Simulation summary

compound; space group; method; site moments (Fe) [μB]; site moments (Ni) [μB]
FeCo7Ni2; P-1; DFT-r2SCAN; 2.95; 0.74